Simulation summary

Formula; Space group; Case; Theory; Remark; Surface formation energy [J/m²]
CdZn3S3Se; Cm; (010) surface, 7.8 Å film; DFT (LDA); doubtful: it includes the strain energy of another functional's geometry; 0.57
Mg2Pt3Pd8(010) surface; P-1, #2; 17.7 Å film; BEEF-vdW; doubtful: it includes the strain energy of another functional's geometry; 1.54
Ba2AuP; Fm-3m; (110) surface, 13.8 Å film; DFT-HSE06; -; 0.49
LaScNiS3(010) surface; P2_1/m, #11; 5.6 Å film; PET-OMat-S (machine-learned potential); -; 0.96
K2BaCd2Te4(010) surface; C2/m, #12; 4.6 Å film; HISS; doubtful: it includes the strain energy of another functional's geometry; 0.26
CuCdAlS3(010) surface; Cm, #8; 7.6 Å film; BEEF-vdW; doubtful: it includes the strain energy of another functional's geometry; 0.45
Ti2MoGe2(101) surface; P4/mbm, #127; 12.3 Å film; DFT-PBEsol; -; 2.30
Ga3AlN2P2; R3m; (11-20) surface, 3.5 Å film; PET-OMAD-S (machine-learned potential); -; 0.52
CaV2Ga4; I4/mmm; (101) surface, 8.1 Å film; HISS; doubtful: it includes the strain energy of another functional's geometry; 1.58
IrRhCoCu(11-20) surface; P3m1, #156; 4.0 Å film; optB88-vdW; doubtful: it includes the strain energy of another functional's geometry; 2.80
V5Cu(010) surface; Cmmm, #65; 12.0 Å film; MACE-MPA-0 (machine-learned potential); -; 2.62
In2GaAs2Sb(100) surface; I-4m2, #119; 4.3 Å film; DFT-HSE06; doubtful: it includes the strain energy of another functional's geometry; 0.39
ordered Cd0.6Hg0.4Se(11-20) surface; R3m, #160; 4.3 Å film; DFT-PBEsol; -; 0.24
Sr2Bi2O2Te3(010) surface; C2/m, #12; 6.4 Å film; DFT-HSE06; doubtful: it includes the strain energy of another functional's geometry; 0.65
Ta3Nb2VC6(010) surface; C2/m, #12; 9.3 Å film; DFT-PBEsol; -; 3.52
ScInZnSe3; P21/m; (100) surface, 14.6 Å film; N12; doubtful: it includes the strain energy of another functional's geometry; 0.22
Li2SrGeS4(100) surface; I-42m, #121; 16.3 Å film; DFT-r2SCAN; doubtful: it includes the strain energy of another functional's geometry; 0.49
MgCdZn2Te4; P3m1; (11-20) surface, 6.6 Å film; DFT-r2SCAN; -; 0.28
WPtAu(100) surface; P4/nmm, #129; 9.7 Å film; EAM (force field); -; 2.07
wolframite-type GaTaO4(010) surface; -; 11.2 Å film; DFT-HSE06; -; 1.36
In2Ga2AlAs5; I-4m2; (100) surface, 8.2 Å film; PET-OMAD-S (machine-learned potential); -; 0.60
InAl2BAs4(11-20) surface; R3m, #160; 7.9 Å film; r2SCAN+D3(BJ)-ATM; doubtful: it includes the strain energy of another functional's geometry; 0.61
RhPt8Al2(001) surface; C2/m, #12; 11.8 Å film; r2SCAN+SOC; doubtful: it includes the strain energy of another functional's geometry; 1.90
CuGeAsS(11-20) surface; R3m, #160; 9.6 Å film; DFT-r2SCAN; -; 0.63